lithium tantalate [R3c], LiNbO<sub>3</sub>-type, uniaxial strain perpendicular to (11-20), lateral lattice parameters fixed by r²SCAN => length of the most stretched Li–O bond at 0% tensile strain 2.034 angstrom, length of the most stretched Li–O bond at 1.2% tensile strain 2.069 angstrom, length of the most stretched Li–O bond at 3% tensile strain 2.135 angstrom, length of the most stretched Li–O bond at 6% tensile strain 2.279 angstrom, length of the most stretched Li–O bond at 7.5% tensile strain 2.435 angstrom, length of the most stretched Li–O bond at 8.1% tensile strain 2.517 angstrom